First-principles data

| Compound | Symmetry | Case | Functional | Result | expt. |
|---|---|---|---|---|---|
| tetragonal CsMgSb | P4/nmm | - | r2SCAN+rVV10 | calculated least direct gap 1.21 eV; calculated band gap with spin-orbit coupling 0.92 eV | - |
| orthorhombic ZrP2O7 | Pnnm | - | DFT-r2SCAN | energy above hull 19 meV/atom; cohesive energy 6.07 eV/atom; density 2.81 g/cm³ | ZrP2O7 (Pa-3): density 3.195 g/cm³ (X-ray) |
| Ca2Bi2O2S3 | C2/m | - | DFT-r2SCAN | isochoric specific heat at 298 K 0.323 J/(g K) | - |
| monoclinic YTa3N6 | P2_1/m | conduction-band electrons | HSE06+SOC | Seebeck coefficient at 600 K (doping 1e+18 per cm³) -550 μV/K; Seebeck coefficient at 600 K (doping 1e+19 per cm³) -352 μV/K; Seebeck coefficient at 600 K (doping 1e+20 per cm³) -165 μV/K; Seebeck coefficient at 600 K (doping 1e+21 per cm³) -32 μV/K | - |
| triclinic Sr2As6O11 | P1 | - | DFT-r2SCAN | refractive indices for light polarised (at θ = 12° from z and φ = 64° from x) 1.812; refractive indices for light polarised (at θ = 86° from z and φ = −47° from x) 1.944; refractive indices for light polarised (at θ = 78° from z and φ = −138° from x) 1.988 | - |
| monoclinic Li2Sn(OH)6·2H2O | P2_1/c | - | r2SCAN+rVV10 | mean phonon frequency (Li) 430 cm-1; mean phonon frequency (Sn) 194 cm-1; mean phonon frequency (O) 419 cm-1; mean phonon frequency (H) 1682 cm-1 | - |
| rhombohedral Ba7Ti2Ta4O21 | R-3m | - | DFT-r2SCAN | mean on site force constant (Ba) 118 N/m; mean on site force constant (Ti) 365 N/m; mean on site force constant (Ta) 549 N/m; mean on site force constant (O) 191 N/m | - |
| tetragonal InGe2TaO8 | I-4m2 | - | DFT-r2SCAN | Frohlich coupling (hole) 4.6; Frohlich coupling (electron) 1.4 | - |
| rhombohedral Co2GeO4 | R-3m | temperature: 600 K | r2SCAN+U | cubic forces at classical thermal displacements percent of harmonic 23; four phonon percent of heat carrying phonons scattering 8; tunnelling percent of conductivity 7 | - |
| monoclinic CaGe4O9 | C2 | - | DFT-r2SCAN | strongest Raman line 569 cm-1; strongest Raman line percent of area 36; strongest Raman line efficiency 110 ×10⁻⁹ per cm per sr; total Raman efficiency 310 ×10⁻⁹ per cm per sr; mean electronic permittivity 3.27 | - |
| orthorhombic CH4CsN3 | Pnma | hole carriers | r2SCAN+SOC | Seebeck coefficient at 300 K (doping 1e+18 per cm³) 656 μV/K; Seebeck coefficient at 300 K (doping 1e+19 per cm³) 458 μV/K; Seebeck coefficient at 300 K (doping 1e+20 per cm³) 263 μV/K; Seebeck coefficient at 300 K (doping 1e+21 per cm³) 95 μV/K | - |
| BiZn2ScO6 | R3 | - | DFT-HSE06 | electronic permittivity 4.54; refractive index 2.13; birefringence 0.040; reflectance below the gap 0.131; electronic polarisability 15.1 Å³ per formula unit | - |